Computed values

HSE predicts that the (11-20) surface of AuAg3In [R3m] (7.4 Å film) has a calculated electronic band gap of 0.00 eV.

r²SCAN predicts that a (101) surface slab of Ag2In (parent-cubic {610} orientation, with a thickness of about 8 Å) has a work function φ of 4.29 eV.

r2SCAN+D3(BJ) gives W replacing Ag (WAg) in AgCNO [No. 11] (1 in every 8 substituted) a length of lattice vector a of 3.252 Å, a b-axis length of 6.148 Å, a c-axis length of 5.754 Å, a ⟨d⟩ from the doped site to its 2 NNs of 2.090 Å and a relative variation of the volume per atom of 1.245 %.

r²SCAN gives a (100)-oriented FeNb5 surface [No. 65] (6.8 Å slab) a density of states within about 0.2 eV of the Fermi energy of 0.988 states/eV per atom, a DOS spin polarization near EF of -6.03 % and a maximum site-projected spin moment of 2.193 μB.

MS0 predicts that In replacing Al (InAl) in AlBiO6Ru2 [No. 146] (1 in every 4 substituted) has a density of states within about 0.4 eV of the Fermi energy of 0.294 states/eV per atom, a DOS spin polarization near EF of -47.21 %, a net spin magnetic moment per cell of 7.998 μB and a maximum site-projected spin moment of 0.984 μB.

r2SCAN+SOC predicts that Ag2BaGa2Mg2 [No. 166] (remark: doubtful: it includes the strain energy of another functional's geometry) has a formation energy per atom of -0.29 eV/atom.

r²SCAN gives a (100)-oriented MgMnP surface [No. 129] (9.3 Å slab) an average nearest-neighbor distance of 2.455 Å, a z_max − z_min of the slab's atomic positions of 7.719 Å and a separation of the closest pair of atoms of 2.350 Å.

PBEsol+SOC gives a (110)-oriented CoGaSc2 surface [No. 225] (6.8 Å slab) (remark: not the ground state) a γ_surf of 1.49 J/m2.

HSE predicts that a neutral Zn vacancy in NiZn2Al6 [P31m] (27-atom cell, from the pure elements) (remark: doubtful: it includes the strain energy of another functional's geometry) has a formation energy E_f of 1.03 eV.

GGA-PBEsol gives a (0001)-oriented MnPt3 surface [No. 194] (6.8 Å slab) an average nearest-neighbor distance of 2.708 Å, a z_max − z_min of the slab's atomic positions of 4.488 Å and a separation of the closest pair of atoms of 2.687 Å.

vdW-DF2 predicts that Br6ReTl2 [No. 12] (remark: not the ground state) has a maximum site-projected spin moment of 2.247 μB.

GGA-PBEsol gives MnPt2Cu6 [C2/m] (remark: not the ground state) a net magnetic moment μ of 0.42 μB/atom.

r²SCAN gives a (100)-oriented AlAsB2P2 surface [No. 5] (15.4 Å slab) an ionization potential of 5.05 eV.

HSE gives BaSi2 [P6/mmm] a density of states within about 0.2 eV of the Fermi energy of 0.518 states/eV per atom and a Fermi velocity averaged over the Fermi surface of 6.454 10⁵ m/s.

r²SCAN predicts that a neutral Si self-interstitial (Si_i) in ordered Sr0.5Ca0.5ZnSi [No. 164] (periodic cell with 24 atoms) has a density of states within about 0.4 eV of the Fermi energy of 0.312 states/eV per atom.

LDA gives Hg2Te3Zn [No. 156] (remark: doubtful: it includes the strain energy of another functional's geometry) a formation energy per atom of -0.19 eV/atom.